Calculated properties

Task: estimate the HSE06 ΔSCF on r2SCAN+rVV10 geometries result for an N atom (bonded to 2 C and Hf, and to Hf of the surface; N-C 1.47 Å, N-Hf 2.28 Å, N-surface Hf 2.29 Å) of intact adsorbed HfCp(NMe2)3 on clean m-HfO2(-111) (coverage 0.76 per nm²) (remark: not checked against measurements).
Answer: core-level N 1s binding-energy shift (relative to N bonded to 2 C and Hf in gaseous HfCp(NMe2)3, a mean over 3 such atoms) 0.13 eV

Task: estimate the r2SCAN ΔSCF result for Pb on Ga's site in wurtzite GaN (P63mc) (charge +1, atom: N with 3 Ga at 1.96 Å and 1 Pb at 2.14 Å, 2.1 Å from the defect) (remark: such values missed their lab check).
Answer: core-level N 1s binding-energy shift (relative to the perfect crystal) 0.61 eV, initial-state part of the N 1s shift (relative to the perfect crystal) 0.89 eV and final-state (screening) part of the N 1s shift (relative to the perfect crystal) -0.28 eV

Q: What does PBEsol ΔSCF on r2SCAN+rVV10 geometries give for an N atom (bonded to 2 C and Hf, and to Zr of the surface; one of 2 alike) of intact adsorbed Hf(NMe2)4 on hydroxylated monoclinic ZrO2(-111) surface (4.5 bridging OH/nm²) (coverage 0.75 per nm²) (remark: not checked against measurements; a bond of the surface opens)?
A: The core-level N 1s binding-energy shift (relative to N bonded to 2 C and Hf in gaseous Hf(NMe2)4) is -0.53 eV.

Q: What does PBEsol ΔSCF on r2SCAN+rVV10 geometries give for an N atom (bonded to C and N) of intact adsorbed 1,2,4-triazole on F/a-SiO2 at 4.1 F atoms nm⁻² (coverage 0.69 per nm²) (remark: not checked against measurements; one small patch, and a learned potential made the glass; the surface is metastable, as it has a lower form)?
A: The core-level N 1s binding-energy shift (relative to N bonded to C and N in gaseous triazole) is 0.86 eV.

Q: What does r2SCAN ΔSCF on HSE06 geometries give for an N atom (bonded to 3 Si at 1.73 to 1.88 Å; 3.5 Å from the defect's centre; 3.7 Å into the amorphous Si3N4 from the interface at the metal face (0001) of Al0.25Ga0.75N) at an N vacancy (charge -1; 5.3 Å into the amorphous Si3N4 from the interface at the N face (000-1) of Al0.25Ga0.75N) in a stack of Si3N4/Al0.25Ga0.75N system (polar Al0.25Ga0.75N orientations) (remark: atoms' shifts narrowly missed their lab check; one small model of the interface)?
A: The core-level N 1s binding-energy shift (relative to the same atom without the defect) is -0.36 eV.